DFT results

r²SCAN gives a neutral Sb_P center in In₆P₂As₃Sb (P2/m) (24-atom cell) a N(E) within ~0.4 eV of E_F of 0.430 states/eV per atom.
OFR2 predicts that a Hg_Al center (site 6 of 9) in Pt₄Cu₂Al₉ (P3m1) (1 in 27) has a N(E) within ~0.4 eV of E_F of 0.200 states/eV per atom.
r²SCAN gives a neutral v_Sn center (next to 3 Ge and 1 Sn) in Sn₃Ge₇Si₂ (C2) (36-atom cell) a N(E) within ~0.4 eV of E_F of 0.165 states/eV per atom.
HSE06 gives Sc5As3 (P63/mcm) a N(E) within ~0.4 eV of E_F of 0.561 states/eV per atom.
PBEsol predicts that a S_N center in K₃N (P6₃/mcm) (1 in 6) has a N(E) within ~0.4 eV of E_F of 0.777 states/eV per atom.
PBEsol predicts that an In_Pd center (site 2 of 3) in Pd₅AuAl₆ (P2/m) (1 in 20) has a N(E) within ~0.4 eV of E_F of 0.255 states/eV per atom.
PBEsol gives Zr₄VCN₄ (P1) a N(E) within ~0.4 eV of E_F of 0.389 states/eV per atom.
optB88-vdW predicts that ScHf2Al3 (Imma) has a N(E) within ~0.4 eV of E_F of 0.771 states/eV per atom.
PBEsol predicts that a neutral v_Mo center in TiMoAlN (P3̄m1) (32-atom cell) has a N(E) within ~0.4 eV of E_F of 0.453 states/eV per atom.
PBEsol predicts that Fe substituting for Cu in Ba3Au4Cu2 (C2/m) (1 in 6) has a N(E) within ~0.4 eV of E_F of 0.523 states/eV per atom, a spin polarization around the Fermi energy of -25.05 %, a net μ_spin per cell of 2.299 Bohr magnetons and a largest on-site spin moment of 2.780 Bohr magnetons.
HSE03 gives Sr₂TiOsO₆ (Fm3̄m) a N(E) within ~0.4 eV of E_F of 0.452 states/eV per atom.
r²SCAN predicts that a Ga_Ge center in ZrRh₃Ge₂ (P6₃/mmc) (1 in 12) has a N(E) within ~0.4 eV of E_F of 0.322 states/eV per atom.